Calculated properties

We ran DFT (r2SCAN) on Tm(SeO3)Cl in Pnma (remark: without LO-TO splitting) and found that its maximum zone-center phonon frequency (no LO-TO splitting) is 882 cm-1.
When YbAg in Pm-3m is calculated with DFT (r2SCAN) (remark: without LO-TO splitting), the maximum zone-center phonon frequency (no LO-TO splitting) is 105 cm-1.